First-principles data

| compound | symmetry | system | functional | remark | result |
|---|---|---|---|---|---|
| zinc-blende NiN | - | - | PET-OMat-S (machine-learned potential) | without LO-TO splitting | highest phonon wavenumber at q = 0 (without LO–TO splitting) 515 1/cm |
| InGaSSe2 | Cc, monoclinic | under biaxial strain of -1% in the (010) plane | DFT-PBEsol | - | strain energy E_s 1.096 meV atom⁻¹; direction-averaged in-plane stress σ_ip (positive for tension) -0.704 GPa |